PET-OMat-S (machine-learned potential) run on AlAu5P in P4/mmm finished: lowest optical phonon at the zone centre (negative if imaginary) = 18.09 cm⁻¹
r²SCAN run on LiScHf2O6 in R3 finished: energy of formation = -3.6 eV/atom
r²SCAN run on PbSe2 in Pbcn finished: calculated band gap = 0.3 eV
r²SCAN run on Ti2Sb2TeSe in Imm2 finished: volume = 22 Å³/atom